{"formula": "AlN", "case": "Li_Al-Zn_Al complex, charge -1, spin 1, about Cs symmetry, nucleus: N with 2 Al at 1.86 Å, 1 Zn at 1.98 Å and 1 Li at 2.15 Å, 3.49 Å from the atom with the most spin", "xc": "DFT-HSE06", "net p spin on the atom (in its PAW sphere) [electrons]": 0.490}
{"formula": "beta-Ga2O3", "sg": "C2/m, no. 12", "case": "Ca_Ga-v_O complex, charge 0, spin 1/2, on the O site with 3 Ga at a mean 1.91 Å and the Ga site with 6 O at a mean 2.00 Å, about C1 symmetry, nucleus: O with 3 Ga at 1.83 to 1.95 Å, 1.83 Å from the atom with the most spin", "xc": "DFT-HSE06", "remark": "this charge is never the stable one", "net p spin on the atom (in its PAW sphere) [electrons]": 0.051}
{"formula": "monoclinic HfO2", "case": "Si_Hf-Zr_Hf complex, charge +1, spin 1/2, about C1 symmetry, nucleus: O with 3 Hf at 2.04 to 2.14 Å, 2.7 Å from the atom with the most spin", "xc": "DFT-HSE06", "net p spin on the atom (in its PAW sphere) [electrons]": 0.026}
{"formula": "alpha-quartz GeO2", "sg": "P3_121, no. 152", "case": "v_Ge-v_O complex, charge +1, spin 1/2, about C1 symmetry, nucleus: O with 1 O at 1.45 Å and 1 Ge at 1.81 Å, part of the defect, 2.82 Å from the atom with the most spin", "xc": "DFT-HSE06", "net p spin on the atom (in its PAW sphere) [electrons]": 0.012}
{"formula": "monoclinic ZrO2", "sg": "P2_1/c, no. 14", "case": "Ru_Zr defect, charge +1, spin 3/2, about C1 symmetry, nucleus: O with 1 Ru at 2.04 Å and 3 Zr at 2.21 to 2.51 Å, 2.04 Å from the atom with the most spin", "xc": "DFT-HSE06", "net p spin on the atom (in its PAW sphere) [electrons]": 0.071}
{"formula": "GaN", "case": "In_Ga-v_Ga complex, charge 0, spin 3/2, about Cs symmetry, nucleus: N with 3 Ga at 1.94 Å, with the most spin", "xc": "DFT-HSE06", "net p spin on the atom (in its PAW sphere) [electrons]": 0.524}
{"formula": "α-Al2O3", "case": "Rh_Al defect, charge +2, spin 1, about C1 symmetry, nucleus: O with 3 Al at 1.90 to 2.08 Å and 1 Rh at 1.95 Å, 1.95 Å from the atom with the most spin", "xc": "DFT-HSE06", "net p spin on the atom (in its PAW sphere) [electrons]": 0.039}